Simulation summary

Rh solute at the Σ13 (431)/[-111] symmetrical tilt grain boundary of bcc Mo (1.01 nm² per solute atom) was studied in r²SCAN (remark: not checked against measurements), where its free-surface segregation energy from a substitutional site in bulk Mo (negative if bound) (solute at its most stable site on either fracture surface) equals -1.31 eV.